Computed values

Formula  Space group  System  Method  Remark  Result  measured
SrLaHfTaO7  Imma  -  r2SCAN  -  modulus of elasticity in shear 97 GPa; Young modulus 244 GPa  -
KSc3SnS6  P21/m  -  r²SCAN+rVV10  -  total magnetic moment per atom 0.00 μB/atom  -
Y4SbTe4  I4/m  -  PBEsol  -  D_calc 5.92 g/cm3; energy relative to competing phases 71 meV/atom; density of states at the Fermi level 0.27 per eV per atom  -
orthorhombic Nb2O5  Pmmn, no. 59  -  r2SCAN  -  bulk modulus 160 GPa  -
trigonal ScH2Cl  P-3m1, no. 164  -  r2SCAN  -  total magnetic moment per atom 0.00 μB/atom  -
monoclinic ordered Ge0.5Si1.5HBr  Pm, no. 6  -  the study of doping limits (r²SCAN+rVV10, against HSE06's band edges)  -  n-type Fermi-level pinning position below the conduction band edge 0.49 eV  -
Si3P4  Pmn21  -  LAK  -  calculated band gap 1.27 eV  -
tetragonal LiInZr2S6  I41/amd, no. 141  -  r²SCAN+rVV10  -  modulus of elasticity in shear 24 GPa; Young modulus 62 GPa  -
InO(NO3)  P21/c  -  rev-vdW-DF2  -  ΔHf -0.85 eV/atom  -
(0001)-oriented trigonal Ti6Sn2C5 surface  P-3m1, no. 164  -  r2SCAN  -  surface energy γ 0.63 J m-2  -
triclinic Hg2Mo3I7Br  P-1, no. 2  -  r²SCAN+rVV10  -  volume per atom 32.9 Å³ per atom  -
(110)-oriented orthorhombic LaNb3O9 surface  Pna21, no. 33  -  PBEsol  perhaps lowered by a distortion  surface energy γ 1.12 J m-2  -
triclinic Al7TiV7BO28  P1, no. 1  -  r²SCANh  -  volume per atom 11.0 Å³ per atom  -
tetragonal K2BaSiTe4  P-421c, no. 114  -  HSE06  -  calculated minimum direct band gap 1.97 eV; calculated band gap with SOC 1.86 eV  -
(110)-oriented chalcopyrite ZnSiP2 surface  I-42d, no. 122  slab: large  the study of adsorption in HSE06+D4 (starting from r²SCAN's structures)  -  E_ads(H) from HSE06+D4 -0.12 eV  -
GaAsO4  P21/c  -  r2SCAN  -  D_calc 4.83 g/cm3; energy relative to competing phases 24 meV/atom; E_coh 4.47 eV/atom  GaAsO4 (hexagonal, P3121): density 4.2 g/cm³ (calculated from X-ray cell)
ScNiIn  Pmma  (001) surface, no spin  r2SCAN  -  surface energy γ 1.22 J m-2  -
(0001)-oriented trigonal ScHf2Nb2Hg2B8 surface  P-3m1, no. 164  -  r2SCAN  -  surface energy γ 0.57 J m-2  -
monoclinic K2PaF7  C2/c, no. 15  -  r²SCAN+rVV10  -  D_calc 4.95 g/cm3; E_coh 5.29 eV/atom  -
(010)-oriented monoclinic Sr2CdMoO6 surface  P21/c, no. 14  against: GaAs  band alignment (HSE06, as a correction to r²SCAN)  -  HSE06 CBO vs. GaAs 0.62 eV; valence-band discontinuity ΔEv seen by holes from GaAs (HSE06 hybrid functional) 1.84 eV; minimum band offset relative to GaAs (HSE06) 0.62 eV  -
triclinic KTl3Cr2V2Cl10F2  P1, no. 1  -  r2SCAN  -  calculated band gap 1.61 eV  -
La2(CN2)3  C2/m  -  r2SCAN  -  volume per atom 15.0 Å³ per atom  -
(210)-oriented tetragonal Cs2AuH2 surface  I4/mmm, no. 139  -  r²SCAN+rVV10  -  electron work function 2.19 eV  -
trigonal ZnZrSe3  P-3m1, no. 164  -  r2SCAN  -  total magnetic moment per atom 0.00 μB/atom  -